First-principles data

compound	symmetry	case	theory	calculated lowest direct bandgap [eV]
RuGa2	Fddd	at 1.5 GPa	r2SCAN meta-GGA	1.157
RbNaBr$_2$	R-3m, rhombohedral	-	r²SCAN0+SOC	6.190
Ag$_3$SO$_4$F	P-43m, cubic	[110] axis strained uniaxially by -2%	DD-RSH-CAM	5.995
RbNa$_2$SbO$_4$	I-42m, tetragonal	-	RS-DDH	6.198